{"formula": "tetragonal CuAl₂", "sg": "I4/mcm, #140", "case": "chlorine atoms randomly occupying aluminum lattice sites, 2.9 defects per 100 lattice sites, i.e. 4% of the Al sublattice", "xc": "DFT (PBEsol)", "remark": "many defects may have changed form on relaxing", "smallest nearest-neighbour separation between chlorine atoms [Å]": 3.18, "minimum Cl–Cu nearest-neighbor distance [Å]": 2.35, "minimum Cl–Al nearest-neighbor distance [Å]": 2.31, "smallest nearest-neighbour separation between copper atoms [Å]": 2.39, "minimum Cu–Al nearest-neighbor distance [Å]": 2.41, "smallest nearest-neighbour separation between aluminum atoms [Å]": 2.64}